First-principles data

With HSE06 at r2SCAN's lattice, we obtain for the N-Sc pair (N_{i}–Sc_{Al}) in AlN (charge state 0, Cs symmetry) a N-N bond distance at the defect site of 1.339 Å.